First-principles data

Crystal & Space group & Case & Theory & Remark & Result \\
\hline
TiAgZn6 & P4/mmm & - & HSEsol & - & density of states within about 0.4 eV of the Fermi level 0.273 states/eV per atom \\
Ru2Rh & P3m1 & Pd substituting for Rh (site 4 of 4), 8.33% Pd & GGA-PBEsol & - & density of states within about 0.4 eV of the Fermi level 0.979 states/eV per atom \\
rock-salt cadmium selenide & - & Er dopant on a Cd site, 1 in 16 & GGA-PBEsol & doubtful & density of states within about 0.4 eV of the Fermi level 0.290 states/eV per atom; spin polarisation near the Fermi level -62.15 % \\
tetragonal Nb5 O8 Sr1 & P4/m & neutral B in an interstitial position, 28-atom cell & GGA-PBEsol & - & density of states within about 0.4 eV of the Fermi level 0.194 states/eV per atom \\
Mg3Y3PdGa2 & P31m & neutral Pd-on-Mg antisite, 27-atom cell & optB88-vdW & - & density of states within about 0.4 eV of the Fermi level 0.779 states/eV per atom \\
YTiAu6 & Pmm2 & neutral Y vacancy, 32-atom cell & MS0 & - & density of states within about 0.4 eV of the Fermi level 0.513 states/eV per atom \\
tetragonal B2 La2 N3 Ni2 Y1 & I4/mmm & - & GGA-PBEsol & - & density of states within about 0.4 eV of the Fermi level 0.388 states/eV per atom \\
trigonal Pt5 S2 Se3 Te5 & P3m1 & Bi dopant on a Te site (site 4 of 5), 1 in 15 & optB88-vdW & - & density of states within about 0.4 eV of the Fermi level 0.333 states/eV per atom \\
tetragonal B2 Co2 Hf1 & I4/mmm & F dopant on a B site, 1 in 10 & GAM & - & density of states within about 0.4 eV of the Fermi level 0.644 states/eV per atom \\
trigonal N3 Ti2 Zr1 & P3̄m1 & neutral Ti-site vacancy (site 3 of 3), 48-atom cell & GGA-PBEsol & - & density of states within about 0.4 eV of the Fermi level 0.348 states/eV per atom \\
orthorhombic La1 P2 Rh2 & Fmmm & - & HISS & - & density of states within about 0.4 eV of the Fermi level 0.257 states/eV per atom \\
tetragonal Co2 Fe6 Ni1 Pd3 & P4mm & - & r²SCAN & - & density of states within about 0.4 eV of the Fermi level 0.610 states/eV per atom; spin polarisation near the Fermi level -59.50 %; largest spin moment on one atom 3.174 μB \\
TaRh2 & I41/amd & - & HSE06 & - & density of states within about 0.4 eV of the Fermi level 0.389 states/eV per atom \\
cubic Pd7 Te1 & Fm3̄m & Pt dopant on a Pd site (next to 10 Pd and 2 Te), 14.3% Pt & HSE12 & - & density of states within about 0.4 eV of the Fermi level 0.683 states/eV per atom \\
trigonal Hf1 Sn1 Zr1 & P31m & Nb dopant on a Hf site, 1 in 9 & r2SCAN+D3(BJ)+SOC & - & density of states within about 0.4 eV of the Fermi level 0.513 states/eV per atom \\
tetragonal Pt9 Ti2 Zn1 & P4/mmm & neutral Pt-site vacancy (site 1 of 4), 24-atom cell & r²SCAN & - & density of states within about 0.4 eV of the Fermi level 0.534 states/eV per atom \\